First-principles data

Task: estimate the HSE result for Ru on C's site in C (Fd-3m) (charge +1, spin 1/2, about D2d symmetry, nucleus: C with 4 C at 1.54 to 1.56 Å, 2.96 Å from the atom with the most spin, mean of 8 alike).
Answer: principal ¹³C hyperfine coupling constant of smallest magnitude 0.06 MHz, ¹³C hyperfine principal value A2 (intermediate in magnitude) -1.87 MHz, largest-magnitude principal component of the carbon-13 HFC tensor -1.96 MHz and core-polarization contribution to the ¹³C isotropic hyperfine coupling constant 0.18 MHz

Q: What does HSE give for vanadium on the Mg site in MgO (Fm-3m, #225) (charge +1, spin 1, about D4h symmetry, nucleus: V with 6 O at 2.02 to 2.08 Å, part of the defect and with the most spin) (remark: not checked against measurements)?
A: The vanadium-51 quadrupolar coupling CQ is 8.59 MHz and the η_EFG is 0.00.

Task: estimate the r2SCAN molecular dynamics result for the recoil ejection of SiF from the surface of F- and NH-bearing β-Si3N4(0001) (6.0 and 6.0 per nm² respectively) (kick 50° from the outward normal at a random open azimuth to the group SiF as a whole, which has 3 Si-N bonds to the surface and whose Si lies 1.28 Å below the highest atom, 1.50 nm² cell at 0 K, one trajectory after a recoil of 27.73 eV).
Answer: largest substrate-atom displacement u_max at the instant the emitted SiF gets clear 1.53 Å

Q: What does HSE06 on r2SCAN geometries give for an O atom (bonded to 1 In, 1 Ga and 1 Zn at 1.84 to 2.12 Å) in In-Ga-Zn oxide (amorphous, 2:3:1 metal atomic ratio) (no defects, quench #8) (remark: such values missed their lab check; a learned potential made the glass)?
A: The oxygen-17 quadrupolar coupling C_Q is 4.59 MHz.

Q: What does HSE give for vanadium on the B site in zinc-blende BAs (most stable geometry for each charge state) (remark: not checked against measurements)?
A: The (0/-1) level relative to the valence band maximum is 1.55 eV, the shift per unit pressure of the (0/-1) defect level measured from the valence band edge, ET − EV is -37 meV/GPa and the linear pressure coefficient of E_CBM − ε(0/-1) is 30 meV/GPa.

Task: estimate the HSE06 on r2SCAN geometries result for a Ga atom (bonded to 4 O; 2.70 Å from the defect) at an O vacancy holding one H (charge -1; as H on metal; the missing O was bonded to 3 Ga; nearest metals Ga at 1.8 Å, Ga at 1.8 Å, Ga at 1.9 Å, Zn at 3.6 Å and Ga at 3.6 Å) in a-Ga-Zn-O (cation ratio Ga:Zn = 5:1) (remark: such values missed their lab check; a learned potential made the glass; metals trap two of the electrons).
Answer: quadrupole interaction constant C_Q of the ⁷¹Ga nucleus 20.1 MHz

Q: What does r2SCAN+rVV10 give for the etch step (*O)2Si(OH)2 + H2O(g) → (*O)Si(OH)3 + *OH (H2O breaking the Si-O back bond) on amorphous SiO2 with 4.1 OH per nm² (at a site where one Si atom starts bonded to O at 1.60, O at 1.63, O at 1.64, O at 1.64 Å, 1.45 nm² cell) (remark: not checked against measurements; one patch of a glass that a learned potential made; one site of one small amorphous model; the surface is metastable, as it has a lower form)?
A: The energy of the product relative to the separated reactants is -0.35 eV and the reaction energy relative to the separated reactants, at the most favorable site found is -0.47 eV.

Q: What does harmonic transition-state theory on rev-vdW-DF2 give for the reaction Zr(CH3CH(CH2)CH3)Cp2Cl* → ZrCp2Cl* + CH3CH(CH2)CH3* on Al-terminated D023-ZrAl3(110) (remark: this method missed its lab check on barriers; the saddle is mainly another motion than the bond's breaking)?
A: The log10 kf(200 °C) in s⁻¹ is 7.2, the log10 kf(300 °C) in s⁻¹ is 8.1, the log10 kf(400 °C) in s⁻¹ is 8.6 and the log10(k_rev/s⁻¹) at 300 °C, per site at unit coverages is 0.6.

Task: estimate the PBEsol on rescaled r2SCAN geometries result for the Ni-B pair (Ni on Cu's site and interstitial B) in Cu (Fm-3m) (108-site supercell, 1.84 Å apart, sharing 4 host neighbours, B beside 5 Cu) (remark: not checked against measurements; the lone B has another site of nearly the same energy).
Answer: Eb (positive if bound) 0.445 eV

Task: estimate the r²SCAN result for an O atom (bonded to 1 In and 2 Ga; 3.40 Å from the defect) at interstitial H (charge -1; as a hydroxyl; nearest metals Ga at 2.3 Å, Ga at 2.5 Å, In at 2.5 Å, Ga at 2.9 Å and In at 3.0 Å) in amorphous In-Ga oxide (In:Ga = 1:2) (remark: such values missed their lab check; a learned potential made the glass; metals trap two of the electrons, and in HSE06 such forms are almost never as stable as charge +1; includes a lasting rearrangement of the glass).
Answer: oxygen-17 quadrupolar coupling C_Q 5.79 MHz and quadrupolar asymmetry 0.18

Q: What does r2SCAN+rVV10 give for the reaction 1/2 S2(g) → S(surface) on initially bare Nb(110), after adsorbing 9.8 S per nm² (0.92 nm² cell) (remark: this method missed its lab check; a rebuilt layer, which a real surface needn't reach)?
A: The integral reaction energy at this coverage, averaged from zero coverage is -3.74 eV and the mean energy of reaction for raising the coverage from 6.5 per nm² to this value is -2.98 eV.

Task: estimate the r²SCAN result for a Ga atom (bonded to 5 O; 3.46 Å from the defect) at an O vacancy holding one H (charge +1; as H on metal; the missing O was bonded to 3 In and 1 Ga; nearest metals In at 2.1 Å, In at 2.3 Å, In at 2.3 Å, Ga at 2.4 Å and Ga at 3.7 Å) in In-Ga-Zn oxide (amorphous, 3:2:1 metal atomic ratio) (remark: not checked against measurements; a learned potential made the glass; without the cell's charged background, about 0.2 eV higher per unit of positive charge; with the core hole its sign may differ).
Answer: Ga 1s BE shift (initial state only) vs. mean Ga BE of the defect-free film 0.12 eV and initial-state Ga 1s core-level binding energy shift relative to the same atom in the defect-free structure 0.07 eV

Q: What does r²SCAN give for a Zn atom (neighbours O at 1.92, 1.94 and 2.08 Å; H at 1.59 Å; nearest metal Zn at 2.83 Å; 1.59 Å from the defect) at interstitial H (charge -1; as H on metal; nearest metals Zn at 1.6 Å, Zn at 1.8 Å, Ga at 3.1 Å, Ga at 3.1 Å and Zn at 3.3 Å) in a-Ga-Zn-O (cation ratio Ga:Zn = 1:1) (remark: such values missed their lab check; a learned potential made the glass; usually not the lowest form at this charge; the sign means little, as η is near 1)?
A: The electric quadrupole interaction constant C_Q(⁶⁷Zn) is 18.9 MHz and the quadrupolar asymmetry is 0.87.

Q: What does ωB97M-V//r2SCAN+rVV10 give for the reaction GaCl3(g) → GaCl2* + Cl* (dissociative adsorption; GaCl2 goes to the P atom and Cl to the In atom) at two bonded surface atoms (bare In and bare P) on adsorbate-free InP(110) (1.47 nm² surface cell) (remark: r2SCAN+rVV10 missed its lab check on barriers)?
A: The activation energy with respect to the adsorbed reactant is 0.83 eV, the ΔETS with reactants at infinite separation as reference is -1.70 eV and the reverse reaction barrier is 0.28 eV.

Task: estimate the RPBE result for a Sn adatom on Au(100) (remark: the same calculation in r2SCAN+rVV10 missed its lab check on metal adatoms).
Answer: Ead, free-atom reference (negative for exothermic adsorption) -3.512 eV

Q: What does PBE0-D3(BJ)//ωB97X-D3(BJ) give for the protonolysis reaction MoO(NH2)3Cl(g) + NH3(g) → MoO(NH2)4(g) + HCl(g) (remark: the same calculation in ωB97M-V missed its lab check on transition metals' reaction enthalpies)?
A: The ΔHr(T = 298 K) is 99.2 kJ mol⁻¹.

Q: What does LC-ωPBE + transition-state theory with a kT/h prefactor give for a Ge dangling bond (backed by two Ge and one O) near the interface of Al2O3 on Ge(001) (0.9 Å into the Ge from interface 1, the upper (001) face of Ge against Al2O3, total charge 0, reaction: Ge• + HCl → Ge-Cl + H) (remark: one path at one site in one model; the released atom ends up bonded, not free; not checked against measurements)?
A: The log10(k_forward [s⁻¹]), ZPE included, at 125 °C is 9.6, the log10(k_forward [s⁻¹]), ZPE included, at 400 °C is 11.2, the decadic logarithm of the ZPVE-corrected rate constant of the reverse reaction in s⁻¹ at 125 °C is -2.2 and the decadic logarithm of the ZPVE-corrected rate constant of the reverse reaction in s⁻¹ at 400 °C is 4.2.

Task: estimate the r2SCAN+rVV10 result for a Cl atom (in Cl4W; bonded to W; accepting 2 H bonds from O; one of 4 alike) of the adsorbed product of the step O-H* + WCl5 → O-WCl4* + HCl on hydroxylated α-Al2O3(0001) (15.3 bridging OH/nm²) (at a coverage of 0.73/nm²) (remark: the product may have lower forms).
Answer: bond distance R(Cl–W) 2.35 Å, d_min(H···A) for H-bonds accepted from O 2.28 Å and vertical distance above the highest heavy atom of the adsorbate-free surface 2.9 Å

Q: What does HSE give for a •Si≡Si_2O centre near the interface of Si(001)/SiO2/La:HfO2 (0.5 Å into the Si from interface 1, the upper (001) face of Si against SiO2, total charge +1, reaction: Si-H → bare Si + H in a nearby bond) (remark: one path at one site in one model; this method missed its lab check)?
A: The transition-state total energy relative to the neutral passivated site plus a hole at the Si valence-band top is 2.52 eV and the final-state energy relative to the neutral passivated site and a hole at the Si valence-band maximum is 1.95 eV.

Task: estimate the PW6B95-D3(BJ)//ωB97X-D3(BJ) result for the reactant complex of the gas-phase ligand exchange Ir(EtCp)(CO)2 + AlH3 → IrH(CO)2 + AlH2(EtCp) (2S+1 = 1) (remark: not checked against measurements).
Answer: relative enthalpy ΔH at 298 K (isolated reactants taken as zero) -85.7 kJ mol⁻¹

Task: estimate the HSE06 ΔSCF on r2SCAN+rVV10 geometries result for a surface In atom (bonded to 5 O, and to Cl of the adsorbate; 1.1 Å below the adsorbate-free surface's top heavy atom; one of 3 alike) beside reacted ZrCl4 (split into Cl3Zr (on In and O) and Cl (on In)) on clean bixbyite In2O3(111) surface (at a coverage of 0.56/nm²) (remark: its lab check passed, but had no case like this; other products may be lower).
Answer: In 3d5/2 core-level shift with respect to the substrate line 0.47 eV

Q: What does r2SCAN+rVV10 give for acetylacetone (enol) adsorbed on fluorinated hexagonal La2O3(0001), with 15.0 F per nm² (not dissociated, surface concentration 0.83E14 cm-2) (remark: one of several forms of this termination; the surface is metastable, as it has a lower form)?
A: The Bader net charge on the adsorbed molecule or its fragments is 0.06 e and the VL shift upon adsorption is -1.06 eV.

Q: What does GGA-PBEsol give for cubic zinc-blende ZnO with Ga substituted on 12.5% of the cation sites and 6.25% of the cation sites left vacant for charge compensation (σ = 0, single SQS configuration, Zn39Ga6O48) (remark: not checked against measurements)?
A: The total energy relative to the wurtzite structure is 22.8 meV per formula unit.

Q: What does r2SCAN+rVV10 give for a self-standing TiO2(111) film of 4 cationic layers derived from the bulk brookite structure (Miller indices referred to a 9.2 × 5.4 × 5.1 Å cell, 7 H2O adsorbed per 74 Å² surface cell on each side) (remark: not checked against measurements)?
A: The ECN of cation layer 1 from each surface, averaged over the two sides is 5.6 and the ECN of cation layer 2 from each surface, averaged over the two sides is 5.8.

Task: estimate the RPBE//r2SCAN+rVV10 result for the etch step I2(g) → I (held as an anion, near the surface but with no covalent bond to it) + I (on a further Si), with the surface's Si-Si parted, and Si-H formed (the first reaction of I2 near the Si-Si back bond of (*Si)SiI3; once the site has reacted with 2 HI) on Si(100)-(2×1), with one H on each dimer atom (1.18 nm² cell) (remark: not checked against measurements).
Answer: reactant adsorption energy (negative if bound) 0.06 eV and energy change on forming the product from the separated reactants 1.29 eV

Q: What does r2SCAN+rVV10 give for an O vacancy in the interface region of SiO2 on Si(001), model 3 (5.7 Å into the amorphous SiO2 from interface 1, total charge 0, reaction: Si-Si + NH3 → Si-NH2 + H-Si) (remark: one path at one site in one model; an end point may not be fully relaxed; may include a change elsewhere in the stack; more than one step, with one saddle converged; not checked against measurements)?
A: The ETS − E(site⁰) − E(NH3, gas) is 0.51 eV.

Task: estimate the rev-vdW-DF2 result for the reaction [CH3][N]1[SiH2]2[N]([CH3])[C]12[CH3]* → [CH3][N]1[SiH]2[N]([CH3])[C]12[CH3]* + H* on Ni/Si-terminated NiSi(010) (axes b < a < c) (remark: this method missed its lab check; a bond is so stretched that an adsorbate may be little more than its pieces).
Answer: activation energy from the adsorbed reactant 0.17 eV

Q: What does r2SCAN+rVV10 give for a free-standing (-111) slab of monoclinic (P21/c) ZrO2 with 6 cation layers (bare, doped with 1 La for Zr and 1 F for O per 44 Å² cell, dopants in the outermost cation layer) (remark: not checked against measurements)?
A: The E_sol, La from hexagonal La2O3 and HF, monoclinic ZrO2 and H2O given off is -2.371 eV per La and the change in the vacuum level difference across the slab relative to the undoped slab (surface closer to the dopants minus surface farther away) is -0.77 eV.

Task: estimate the rev-vdW-DF2 result for the decomposition of surface-bound CH3OH to surface-bound CH3O and H on Ru(0001) with 11.8 coadsorbed O atoms per nm² (surface cell area 1.02 nm²).
Answer: O-H bond length in the transition state (breaking bond) 1.54 Å, absolute value of the transition-state imaginary frequency, frozen slab 910 cm⁻¹, net atomic Bader charges summed over the adsorbate in the transition state -0.25 e and ZPE correction to the forward barrier -0.23 eV

Q: What does HSE give for a near-interface V_Ga at the Al2O3/In0.5Ga0.5As(001) interface, As-terminated (interface 1, upper (001) surface of In0.5Ga0.5As, As-terminated, adjoining Al2O3: site 5.4 Å within In0.5Ga0.5As, bonded to 4 As) (remark: one site in one model; one charge is only metastable; the defect moves or rebonds away from this site; this method missed its lab check)?
A: The +3/+1 trap level above the In0.5Ga0.5As valence band edge is -0.10 eV, the (+3/+1) charge transition level below the CBM of In0.5Ga0.5As is 0.62 eV, the +3/+1 trap level above the valence band edge of amorphous Al2O3 is 3.97 eV, the depth of the (+3/+1) defect level below the conduction band edge of amorphous Al2O3 is 1.47 eV, the +2/+1 trap level above the In0.5Ga0.5As valence band edge is -0.31 eV and the (+2/+1) charge transition level below the CBM of In0.5Ga0.5As is 0.83 eV.

Q: What does LAK on r2SCAN geometries give for a Zn atom (bonded to 4 O; to 5 O without the defect; 2.66 Å from the defect) at an O vacancy (charge +2; the missing O was bonded to 1 Ga and 3 Zn; nearest metals Zn at 2.1 Å, Ga at 2.3 Å, Zn at 2.5 Å, Zn at 2.7 Å and Zn at 2.9 Å) in a-Ga-Zn-O (cation ratio Ga:Zn = 1:2) (remark: such values missed their lab check; a learned potential made the glass; includes a lasting rearrangement of the glass; the sign means little, as η is near 1)?
A: The electric quadrupole interaction constant C_Q(⁶⁷Zn) is -24.7 MHz.

Task: estimate the r2SCAN on r2SCAN+rVV10 geometries result for an F atom (bonded to N; one of 3 alike) of intact adsorbed NF3 on fluorinated monoclinic HfO2(001) surface with 7.6 bridging F atoms per nm² (at a coverage of 0.95/nm²) (remark: one of several forms of this termination; the surface is metastable, as it has a lower form; at best metastable, as a reacted form is lower).
Answer: ground-state QTAIM charge of F -0.27 e